Computed values

According to DFT (r2SCAN), Ni5Pd2Pt2 (space group C2/m) has a V/N of 12.8 Å³/atom.
At the r²SCAN+rVV10 level, YNpBr6 (space group C2) shows a V/N of 35.9 Å³/atom.
At the DFT (r2SCAN) level, Li8YO6 (space group R-3) shows a V/N of 9.5 Å³/atom.
According to DFT (r2SCAN), AgAu5Zn6 (space group Immm) has a V/N of 15.6 Å³/atom.
At the DFT (r2SCAN) level, LiGe3P3 (space group Pmc21) shows a V/N of 20.7 Å³/atom.
At the r²SCAN+rVV10 level, Tl2SrCl4 (space group P4122) shows a V/N of 32.2 Å³/atom.
At the DFT (r2SCAN) level, BaPd2Ga (space group P63/mmc) shows a V/N of 23.7 Å³/atom.
At the DFT (r2SCAN) level, Mg2VPt9 (space group P4/mmm) shows a V/N of 15.0 Å³/atom.
At the DFT (r2SCAN) level, Zn2As2O7 (space group C2/c) shows a V/N of 12.4 Å³/atom.
According to DFT (r2SCAN), Tl2Zn(H2P2O7)2·2H2O (space group P-1) has a V/N of 11.9 Å³/atom.
At the r²SCAN+U level, Cs2Mn3ScF12 (space group R-3m) shows a V/N of 17.1 Å³/atom.
According to DFT (r2SCAN), Ca2RuSbO6 (space group P21/c) has a V/N of 11.8 Å³/atom.
At the DFT (r2SCAN) level, YRhCu (space group P-6m2) shows a V/N of 18.6 Å³/atom.
At the DFT (r2SCAN) level, MnTi6S12 (space group C2/m) shows a V/N of 19.1 Å³/atom.
According to DFT (r2SCAN), Sr2LaIn (space group P4mm) has a V/N of 41.9 Å³/atom.
At the r²SCAN+U level, NiP2O7 (space group C2) shows a V/N of 11.7 Å³/atom.